First-principles data

DFT-r2SCAN gives ZrNiIr2 (P4/mmm) a ΔHf of -0.66 eV atom⁻¹.
r²SCAN+rVV10 predicts that HgNbO3 (No. 147) has a ΔHf of -2.10 eV atom⁻¹.
DFT-r2SCAN predicts that Na10Be4Si4O17 (No. 215) has a ΔHf of -2.59 eV atom⁻¹.
r²SCAN+rVV10 gives AuGaTe2 (I-42d) a ΔHf of -0.22 eV atom⁻¹.